DFT results

Calculations on In₂Ga₃AlSb₆ in #25 (-1.2% biaxial strain in the (100) plane) with DFT (PBEsol) (remark: doubtful) yield an energy relative to the unstrained cell of 2.510 meV/atom.

With MACE-MPA-0+D3(BJ) (machine-learned potential), we obtain for an isolated sheet of MgZnPI (+3% uniaxial strain in its plane, at right angles to a shortest lattice vector, other dimensions held) an energy relative to the unstrained cell of 4.754 meV/atom and a uniaxial stress, positive in tension of 1.425 N/m.

Calculations on Y₂AlSi₂ in #71 (+4.5% uniaxial strain along [010]) with PET-OMAD-S (machine-learned potential) yield an energy relative to the unstrained cell of 13.79 meV/atom and a uniaxial stress, positive in tension of 4.767 GPa.

With PET-OMat-S (machine-learned potential), we obtain for γ′-Cu₃Al (-2% biaxial strain in the (001) plane) an energy relative to the unstrained cell of 7.053 meV/atom and a mean in-plane stress, positive in tension of -4.951 GPa.